First-principles data

At the r2SCAN+U level, monoclinic AlCrO6Y2(0 1 0) surface (P2_1/c) (terminated by 2 O, with Y beneath) shows a site-projected magnetic moment of the outermost Cr atoms of 2.32 Bohr magnetons.
According to DFT-r2SCAN, monoclinic Ga3Mg9Sr(0 0 1) surface (C2/m) (terminated by half a layer of MgGa, with 2 Mg beneath) has a work function φ of 3.81 eV.